| crystal | symmetry | system | functional | result | experiment |
|---|---|---|---|---|---|
| Ca₄Mg₃H₁₄ | P-62m | (21-31) face | r2SCAN meta-GGA | surface energy per unit area 0.70 J m⁻² | - |
| IrTeO₆ | R-3 | - | r2SCAN meta-GGA | E_form -0.69 eV atom⁻¹ | - |
| Ca₅GeP₂ | C2/c | - | r2SCAN+rVV10 | volume per atom 26.2 Å³/atom | - |
| ordered Mg₀.₅Zn₀.₅Mn | P3m1 | - | r2SCAN meta-GGA | site magnetic moment (max.) 4.13 Bohr magnetons; μ0M 0.00 T; magnitude of the spin polarisation of the Fermi-level density of states 0.00 % | - |
| FePdAs2Se2 | P21 | - | r2SCAN meta-GGA | E_form -0.31 eV atom⁻¹ | - |
| Sn₂MoTe₅ | P312 | - | r2SCAN+rVV10 | volume per atom 30.4 Å³/atom | - |
| In2O | P6222 | - | r2SCAN meta-GGA | volume per atom 22.8 Å³/atom | - |
| Mn₃TiN₃ | Cmc2₁ | - | r2SCAN meta-GGA | ρ_calc 5.57 g/cm³; E_hull (compound itself excluded from the hull) 112 meV atom⁻¹; energy of cohesion 4.97 eV atom⁻¹; DOS at EF 0.29 per eV per atom | - |
| yttrium(III) phosphate | P-62m | - | r2SCAN meta-GGA | total magnetic moment per atom 0.00 μB/atom | - |
| ordered MnTe₀.₅Se₀.₅ | P-6m2 | - | HSE06 hybrid DFT | mean AM spin splitting at the HSE06 level 0.237 eV | - |
| FeGeO₃(OH) | Cc | - | r2SCAN meta-GGA | ρ_calc 5.25 g/cm³; E_hull (compound itself excluded from the hull) 59 meV atom⁻¹; energy of cohesion 4.72 eV atom⁻¹ | - |
| Fe2ZnGa | P4/mmm | - | r2SCAN meta-GGA | K0 139 GPa | - |
| Cu3Ge | Fm-3m | - | r2SCAN meta-GGA | E_form 0.07 eV atom⁻¹ | - |
| AgCrVO₄ | P4/nmm | - | r2SCAN+U | volume per atom 12.1 Å³/atom | - |
| NiBe₂ | P6₃/mmc | - | r2SCAN meta-GGA | E_form -0.32 eV atom⁻¹ | - |
| phosphoric anhydride | C2/m | - | r2SCAN+rVV10 | ρ_calc 2.75 g/cm³; E_hull (compound itself excluded from the hull) 32 meV atom⁻¹; energy of cohesion 5.18 eV atom⁻¹ | P4O10 (phase not stated): density 2300 kg/m³, or 2.3 g/cm³ (298 K), cohesive energy 1612.8 kcal/mol (crystalline, atomization enthalpy at 298 K, thermochemical enthalpies) |
| K₂MgSiO₄ | C222₁ | (110) face | r2SCAN meta-GGA | ionization potential (IP) 4.47 eV | - |
| Hg3Ge4 | P-3m1 | - | r2SCAN+rVV10 | total magnetic moment per atom 0.00 μB/atom | - |
| Ru2SeS3 | R-3 | (02-21) surface | r2SCAN+rVV10 | surface energy per unit area 1.81 J m⁻² | - |
| Ca₅P₃ | Pnma | - | r2SCAN+rVV10 | volume per atom 24.6 Å³/atom | - |
| calcium tetraboride | P4/mbm | - | r2SCAN meta-GGA | ρ_calc 2.65 g/cm³; E_hull (compound itself excluded from the hull) -19 meV atom⁻¹; energy of cohesion 5.84 eV atom⁻¹; DOS at EF 0.13 per eV per atom | - |
| MgBe₁₂C₅N₂ | R-3m | - | r2SCAN meta-GGA | volume per atom 7.0 Å³/atom | - |
| Hf6Ge | I4/mcm | - | r2SCAN meta-GGA | total magnetic moment per atom 0.00 μB/atom | - |
| L12 Mn₃Ge | Pm-3m | - | r2SCAN, by a search for non-collinear orders | total magnetization from a noncollinear calculation 3.68 μB per formula unit | - |
| Sr₂Zn₂SiN₄ | P2₁/c | - | r2SCAN meta-GGA | calculated band-gap energy 1.20 eV | - |
| lithium tetraiodoindate | P2₁/c | (010) face | r2SCAN+rVV10 | surface energy per unit area 0.13 J m⁻² | - |
| InSn₂Te | P-3m1 | - | r2SCAN meta-GGA | shear modulus of elasticity 14 GPa; E 34 GPa | - |
| IrSiO₄ | Pmma | - | r2SCAN meta-GGA | ρ_calc 6.69 g/cm³; E_hull (compound itself excluded from the hull) 302 meV atom⁻¹; energy of cohesion 5.54 eV atom⁻¹; DOS at EF 0.30 per eV per atom | - |
| YZnON | P3m1 | - | r2SCAN meta-GGA | E_form -1.91 eV atom⁻¹ | - |
| LaSbTe3 | P21 | - | r2SCAN+rVV10 | E_form -0.99 eV atom⁻¹ | - |
| La₂YCuO₅ | P-3m1 | - | r2SCAN meta-GGA | ρ_calc 5.43 g/cm³; E_hull (compound itself excluded from the hull) 31 meV atom⁻¹; energy of cohesion 6.53 eV atom⁻¹ | - |
| FeGa2Al | P42nm | - | r2SCAN meta-GGA | E_form -0.14 eV atom⁻¹ | - |